DFT results

Formula & Space group & Case & Method & Surface formation energy [J m-2] \\
\hline
orthorhombic PtSi & Pnma & (001) surface, 8.9 Å film & DFT-PBEsol & 1.7 \\